BeSiO3 (I-42d) by DD-r²SCANH => calculated band gap 9.86 eV
VOsB4 (Pmma, no. 51) by PBE => calculated band gap 0.00 eV
Th2Os3Ir3Si4 (P6/mmm, no. 191), ISPIN = 1 by r²SCAN => calculated band gap 0.00 eV
Li3Al2 (R-3m, no. 166) by PBE => calculated band gap 0.00 eV
RbMnOF (Cc, no. 9) by r²SCAN => calculated band gap 1.54 eV
Al2CO (Pmc21, no. 26) by HSE06 => calculated band gap 3.56 eV
CsLa4Sb3Se2 (R3m, no. 160) by HSE06 => calculated band gap 0.37 eV
Cs4CuHgO4 (C2/c, no. 15) by r²SCAN+rVV10 => calculated band gap 0.85 eV